O12 Sc2 Se4 Zn1 in Pc by r2SCAN → ΔE(VB1–VB2) 0.00 eV
F6 Fe1 Sr1 in R3̄m by r2SCAN+U → ħω_p 1.69 eV, r.m.s. Fermi speed 2.10 ×10⁵ m/s, electrical resistivity times electron MFP 37.2 ×10⁻¹⁶ Ω m², ħω_p,min 1.42 eV, highest plasma frequency ωp in any direction 2.14 eV, product of resistivity and electron mean free path along the most favourable axis 24.6 ×10⁻¹⁶ Ω m²
Al1 K3 P4 Sr3 in P6₃mc by r2SCAN+rVV10 → Al–P nearest-neighbor distance 2.40 angstrom, Sr–P nearest-neighbor distance 3.10 angstrom, K–P nearest-neighbor distance 3.13 angstrom
C10H14CoN2O10P2 in P21/c by r2SCAN+rVV10 → local magnetic moment on Co 2.58 μ_B
Ca5 Sn3 in I4/mcm by r2SCAN → orbital-resolved DOS at EF for Ca 3d (eV⁻¹ per Ca atom) 0.42, orbital-resolved DOS at EF for Sn 5s (eV⁻¹ per Sn atom) 0.022, orbital-resolved DOS at EF for Sn 5p (eV⁻¹ per Sn atom) 1.19
La2Pt6GaSi in Pmmn by r2SCAN → unscreened free-carrier plasma energy ħω_p 3.54 eV, minimum unscreened plasma energy over polarizations 3.20 eV, lowest volume plasmon energy Ep 12.12 eV, plasmonic FOM (−Re ε/Im ε) at 633 nm 0.06, absorptance averaged over the solar spectrum in the opaque limit 42 %, T_vis of a 10 nm film 26 %
Bi1 Fe6 La12 in Im3̄ by r2SCAN → cell volume per atom 29.3 Å^3/atom
Bi2 Cl3 Fe1 O7 Se2 in P2₁/m by HSE06 → maximum absolute local magnetic moment on Fe (atomic-sphere integration) 4.02 μ_B
Ge2 La3 Y1 in Immm by r2SCAN → Y–Ge nearest-neighbor distance 3.13 angstrom, La–Ge nearest-neighbor distance 3.17 angstrom
W3MoSe4S4 in P3m1 by r2SCAN+rVV10 → conduction-band effective mass parallel to the ab plane 0.29 m₀
Ni1 P4 Ru1 in P2/m by r2SCAN → Vzz(Ni) 2.48 ×10²¹ V/m², nickel electric field gradient (EFG) asymmetry parameter 0.00, unsigned quadrupole coupling constant (QCC) of Ni 9.70 MHz, highest zero-field quadrupole resonance frequency of the Ni nuclei 4.85 MHz, Vzz(Ru) 17.2 ×10²¹ V/m², ruthenium electric field gradient (EFG) asymmetry parameter 0.71
As3 Rh4 Sr2 Ti1 in P4̄m2 by r2SCAN → CIE L* 75, a* -1, b* 2, CIELAB chroma 3